Simulation summary

Crystal; Symmetry; System; Functional; Remark; E_form [eV]
CaLa2Zn3; P4/mmm, no. 123; v_Ca⁰ center, 24-atom cell, μ_i = μ_i(pure element); r2SCAN+SOC; doubtful: it includes the strain energy of another functional's geometry; 2.10
Ba4SrSn3O12; Im-3m; neutral Ba interstitial, 40-atom cell, from the pure elements; PET-OMat-S (machine-learned potential); -; 0.67
AuBi2Sb; R-3m, no. 166; v_Sb⁰ center, 28-atom cell, μ_i = μ_i(pure element); PBEsol; -; 0.58
NbMo2RuN4; P3m1, no. 156; v_Ru⁰ center, 32-atom cell, μ_i = μ_i(pure element); AM05; doubtful: it includes the strain energy of another functional's geometry; -1.81
ScInGaN3; Cm; neutral Ga interstitial, 36-atom cell, from the pure elements; r2SCAN+D3(BJ)-ATM; -; 4.66
ScIn6AlN8; C2/m, no. 12; v_N⁰ center (site 3 of 4), 32-atom cell, μ_i = μ_i(pure element); r2SCAN+rVV10; -; 3.06
Pb7S6Se; R-3; neutral Se-on-S antisite, 28-atom cell, from the pure elements; PET-MAD-S 1.6 (machine-learned potential); -; 0.08
Y2PdGa; Fm-3m, no. 225; v_Pd⁰ center, 32-atom cell, μ_i = μ_i(pure element); optB88-vdW; doubtful: it includes the strain energy of another functional's geometry; 2.10